Formula & Case & Method & Remark & E$_B$(Ge 3d5/2) (adsorbate-free surface E$_{vac}$ = 0, calibrated to one experimental line) [eV] & Binding energy offset of the germanium 3d5/2 photoemission peak from the substrate's own peak [eV] & Ge 3d5/2 initial-state shift vs. the substrate line [eV] & Core-hole screening contribution to the Ge 3d5/2 BE shift relative to the substrate signal [eV] \\
\hline
bare Ge(100) p(2×2) surface with tilted dimers & surface Ge atom (bonded to 3 Ge, and to F of the adsorbate; 0.6 Å below the adsorbate-free surface's top heavy atom) beside reacted SF4 (split into F2S (on Ge) and 2 × F (on Ge)), 0.78 nm⁻² coverage & r2SCAN ΔSCF on r2SCAN+rVV10 geometries & its lab check passed, but had no case like this; a 3p hole stands in for the 3d one; other products may be lower & 34.56 & 0.77 & 0.50 & 0.27 \\